Q: What does DFT (r2SCAN) give for Si substituting for Al (site 1 of 4) in NiCu5Al4 in P3m1 (3.57% Si) (remark: doubtful: differences from other cells or methods may come from unequal k-meshes, smearings or other settings)?
A: The density of states within about 0.4 eV of the Fermi level is 0.440 states/eV per atom.

Q: What does r²SCAN+SOC give for the (100) face of orthorhombic LaZn4 in No. 63 (film 12.5 angstroms in thickness) (remark: doubtful)?
A: The density of states within about 0.2 eV of the Fermi level is 0.594 states/eV per atom.

Task: estimate the DFT (PBEsol) result for substitutional beryllium on the silicon site in hexagonal WSi2 in No. 180 (1 in every 18 substituted).
Answer: substitution energy -0.34 eV

Q: What does r²SCAN+rVV10 give for the (010) face of orthorhombic MgSnO2 in No. 40 (film 9.3 angstroms in thickness)?
A: The electron affinity is 2.50 eV.

Task: estimate the vdW-DF3-opt1 result for the (11-20) face of trigonal Al2AsSb in No. 156 (film 6.3 angstroms in thickness) (remark: doubtful: it includes the strain energy of another functional's geometry).
Answer: surface energy 0.70 J/m²

Q: What does r²SCAN+D3(BJ)-ATM give for substitutional nitrogen on the oxygen site in trigonal La9Al3O2 in No. 164 (1 in every 4 substituted)?
A: The substitution energy is 2.67 eV.

Task: estimate the PET-MAD-S 1.6 (machine-learned potential) result for BiSbSi3S9 in P63.
Answer: shear modulus (Hill average) 12.35 GPa, Young's modulus (Hill average) 30.69 GPa, highest zone-centre vibration of the computed cell 564.2 cm⁻¹, Poisson's ratio (Hill average) 0.243, longitudinal speed of sound in a polycrystal 3.422 km/s and transverse speed of sound in a polycrystal 1.994 km/s

Task: estimate the hybrid DFT (HSE06) result for a neutral copper interstitial defect in triclinic BaSr2CrF8 in No. 2 (36-atom host supercell).
Answer: computed widest gap near the Fermi level 2.717 eV, computed gap between filled and empty levels 2.717 eV, net spin moment of the cell 11 μB and largest spin moment on one atom 3.277 μB